When a surface Cu atom (bonded to 7 Cu, and to N of the adsorbate; 0.1 Å above the adsorbate-free surface's top heavy atom; one of 2 alike) beside the adsorbed product of the step NH3 → NH2* + H* (NH3 dissociates at a bond to H) on bare Cu(110) slab (coverage 0.93 × 10¹⁴ cm⁻²) is calculated with RPBE ΔSCF on r2SCAN+rVV10 geometries (remark: the product may have lower forms), the BE(Cu 2p3/2) relative to the Fermi edge with single-line experimental calibration is 932.33 eV and the EB(Cu 2p3/2) − EB(substrate Cu 2p3/2) is -0.48 eV. When a surface Cu atom (bonded to H and O, and to Si of the adsorbate; 0.6 Å below the adsorbate-free surface's top heavy atom; one of 2 alike) beside reacted Si2H6 (split into SiH3 (on Cu and O) and SiH3 (on Cu)) on clean Cu₂O(111) (coverage 0.81 × 10¹⁴ cm⁻²) is calculated with HSE06 ΔSCF on r2SCAN+rVV10 geometries (remark: its lab check passed, but had no case like this; another termination may be more stable; the surface is metastable, as it has a lower form; includes a rearrangement of the slab; its calibration, in a metal, may not carry over; other products may be lower; less sure for a transition metal in a compound), the Cu 2p3/2 BE (vs. E_vac of the adsorbate-free surface, one-point calibration to experiment) is 938.37 eV.